First-principles data

initially bare cubic TaN(100), then modified (added F: 10.4 per nm²), recoil ejection of F from the surface, kick along the outward normal to the F atom, which has 1 F-Ta bond to the surface and is outermost, 0.77 nm² cell at 0 K
functional: r2SCAN molecular dynamics
remark: not checked against measurements; r2SCAN probably overstates the slab's magnetism
estimated kinetic energy remaining in the outward motion of F once free of the surface, given a recoil of 6.123 eV: 0.19 eV
estimated kinetic energy remaining in the outward motion of F once free of the surface, given a recoil of 8.61 eV: 2.65 eV